## uncovered W(110) compared with a SiOCH surrogate, methylated amorphous SiO2 carrying 2.8 Si-bound CH3 and 1.4 OH per nm², initial uptake of bis(ethylcyclopentadienyl)ruthenium with no inhibitor, at 10 Pa precursor
transition-state theory on r²SCAN+rVV10 (no better than guessing on published processes) results
remark: this method missed its lab check on sticking probabilities; first steps on ideal surfaces, not a film's selectivity; one patch of a glass that a learned potential made; the slab may have a lower form; this approach missed its lab check on selectivity; uptake on SiOCH may be too high; uptake on W(110) may be too high
decadic logarithm of the uptake rate ratio r(W(110))/r(SiOCH) at 250 °C: 18.6
decadic logarithm of the uptake rate ratio r(W(110))/r(SiOCH) at 350 °C: 15.6